First-principles data

With DD-PBE0 on HSE06 geometries, we obtain for a B$_\text{Ga}$-V$_\text{Ga}$ pair in alpha-gallium(III) nitride (charge -1, spin 1, about C1 symmetry, nucleus: Ga with 4 N at 1.92 to 1.96 Å, 5.26 Å from the atom with the most spin) a C$_{Q}$(⁶⁹Ga) of 12.2 MHz and an integrated spin magnetization in the atom's Voronoi volume of -0.005 electrons.